Computed values

RPBE+SOC run on ZrTaB₂ (R-3m) finished: density of states within about 0.4 eV of the Fermi energy = 0.352 states/eV per atom
LDA run on CaCu₂Si₂ (1 0 0) surface (I4/mmm), slab thickness = 8.1 Å finished: density of states within about 0.2 eV of the Fermi energy = 0.414 states/eV per atom
PBE run on Ti₂SiGe (Pmmm) (remark: doubtful: it includes the strain energy of another functional's geometry) finished: heat of formation = -0.47 eV per atom
PBEsol run on In3GaPSb3 (Amm2) finished: density of states within about 0.4 eV of the Fermi energy = 0.131 states/eV per atom, mixing enthalpy with respect to Amm2 Ga₄PSb₃ and Amm2 In₄PSb₃ = 42.48 meV per atom
HSE06@PBE run on Mg₂ZnO₃ (P-3m1), Mg_Zn⁰ center, 24-atom supercell finished: theoretical largest spacing between adjacent energy levels near the Fermi level = 4.928 eV, theoretical energy separation between the highest filled and lowest empty states = 4.928 eV
PBE run on MoRh (11-20) surface (P-6m2), slab thickness = 8.2 Å finished: E_vac − EF = 4.47 eV
LDA run on ScGeBiTe₄ (R3m) finished: heat of formation = -0.54 eV per atom
LDA run on Sc2SnO5 (Cmcm), (001) surface, 15.7 Å film (remark: doubtful: it includes the strain energy of another functional's geometry) finished: E_surf = 1.60 J m⁻²